AlN, Ca$_\text{Al}$-Mg$_\text{Al}$ complex, charge -1, spin 1/2, about Cs symmetry, nucleus: Mg with 4 N at 2.00 to 2.08 Å, part of the defect, 2.08 Å from the atom with the most spin
functional: DD-PBE0 on HSE06 geometries
C$_Q$(²⁵Mg): 11.4 MHz
net spin within the atom's Voronoi cell: 0.000 electrons

an intermediate of the gas-phase ligand exchange RuOF4 + AlI3 → RuOF3I + AlFI2, singlet, with both the old and the new bonds
functional: PBE0-D3(BJ)//ωB97X-D3(BJ)
remark: not checked against measurements
enthalpy relative to the separated reactants at 298 K: -137.1 kJ/mol

a free-standing (-111) film of 6 cation layers cut from monoclinic (P21/c) Hf0.5Zr0.5O2, Hf and Zr in alternate planes, with 2 H2O taken up on each face, doped with 1 La for Hf and 1 interstitial H per 44 Å² cell, dopants in the second cation layer at the face with the higher vacuum level before doping
functional: one-shot HSE06 on r2SCAN+rVV10 orbitals and geometries
remark: not checked against measurements
dopant formation energy with H$_2$O and hexagonal La$_2$O$_3$ as sources and monoclinic HfO$_2$ as sink: 0.861 eV per La

thermal ALD of Ti5Si3 on Si/Ti-terminated Ti5Si3(0001) from TiF4, then SiH3CH3, doses: 10 Pa for 2 s then 100 Pa for 10 s, with 5 s purges
functional: a mean-field microkinetic model on r2SCAN+rVV10//rev-vdW-DF2 (worse than guessing on published processes)
remark: this model missed its lab check; saturation is unsure, as dense layers rebuild the surface; no growth of Ti5Si3, with solid C favoured; that may be false, as this functional puts deposition too far uphill; the outcome rests on a by-product's vapour pressure, which is very unsure
net Si growth per cycle at 400 °C: 0.00 atoms/nm²
net Ti growth per cycle at 400 °C: 0.00 atoms/nm²

a bilayer of H-WSeTe (Te-W-Se from the bottom) on H-WSeTe (Se-W-Te from the bottom) midway between AbA BcB and AbA CaC stacking, sites lettered from the bottom, anions in capitals
functional: r2SCAN+rVV10
remark: not checked against measurements
ΔE$_{tot}$ w.r.t. AbA BcB stacking: 14.12 meV per unit cell
interlayer distance between facing atomic planes: 3.800 Å

GaAs, O$_\text{As}$-V$_\text{As}$ complex, spin-polarized, total moment 0 μB at charge state 0 and 1 μB at charge state -1
functional: DD-r2SCAN
remark: one charge is never the lowest (negative U); the same atoms are lower as another defect; such values missed their lab check
vertical optical ionization energy, electron to the conduction band, initial charge state -1: 0.55 eV
vertical emission energy for radiative hole capture at charge state -1: 0.79 eV

Si in Fd$\bar{3}$m, no. 227, ordered substitutional alloy with Te occupying 1/16 of the Si sites, charge-neutral Si$_{15}$Te cell with R3m symmetry, under [111] uniaxial tensile stress, remaining stresses zero
functional: DFT (r2SCAN)
remark: the cell distorts with no load, and only one orientation of that was followed; a metastable form, as the cell has a lower one with no load
interatomic distance for the most elongated Si–Si neighbor pair under 12.5% tensile strain: 2.663 Å
interatomic distance for the most elongated Si–Si neighbor pair under 15% tensile strain: 2.774 Å
interatomic distance for the most elongated Si–Si neighbor pair under 16.2% tensile strain: 2.851 Å
interatomic distance for the most elongated Si–Si neighbor pair under 16.9% tensile strain: 2.899 Å
interatomic distance for the most elongated Si–Si neighbor pair under 17.2% tensile strain: 2.935 Å
interatomic distance for the most elongated Si–Si neighbor pair under 17.5% tensile strain: 2.968 Å

amorphous InGaZnO_x (In/Ga/Zn molar ratio 3/1/2), O atom (bonded to 3 In; 3.45 Å from the defect) at interstitial H (charge -1; as a hydroxyl; nearest metals Ga at 2.3 Å, Zn at 2.6 Å, In at 2.7 Å, Ga at 2.8 Å and In at 2.8 Å)
functional: DFT (r2SCAN)
remark: not checked against measurements; a learned potential made the glass; it may ionize in a larger cell; metals trap two of the electrons, and in HSE06 such forms are almost never as stable as charge +1; without the cell's charged background, about 0.2 eV higher per unit of positive charge; with the core hole its sign may differ
initial-state O 1s core-level binding energy shift relative to the O average in the defect-free film: -0.25 eV
defect-induced initial-state shift in the O 1s binding energy of the same atom: 0.10 eV